DFT results

According to HSE06, the (110) surface of Sc4WRu5 (space group P4/mmm) (4.4 Å film) has a calculated band-gap energy of 0.0 eV. According to PBEsol, a (001) slab of Ni<sub>2</sub>PtCo<sub>2</sub> (~8 Å thick ({110} of the parent tetragonal lattice), outermost Co replaced by Fe) has a calculated band-gap energy of 0.0 eV. At the HSE06 level, PtRu<sub>6</sub>Nb<sub>5</sub> (001) (space group Immm, no. 71) (6.3 Å thick) shows a calculated band-gap energy of 0.0 eV. According to r2SCAN+D3(BJ), SnTiHfSe<sub>6</sub> (space group Cm, no. 8) has a calculated band-gap energy of 0.3 eV. At the r2SCAN+rVV10 level, a 2D form of GeSeTe (space group P3m1, no. 156) (1-layer-thick film) shows a calculated band-gap energy of 0.0 eV. At the LDA level, C1b SnPtMn shows a calculated band-gap energy of 0.0 eV. According to r2SCAN+D3(BJ)-ATM, the (110) surface of TiTa4Mo5 (space group P4/mmm) (4.5 Å film) has a calculated band-gap energy of 0.0 eV. According to HSE06, CuCo<sub>2</sub>Nb (110) (space group Fm-3m, no. 225) (8.2 Å thick) has a calculated band-gap energy of 0.0 eV.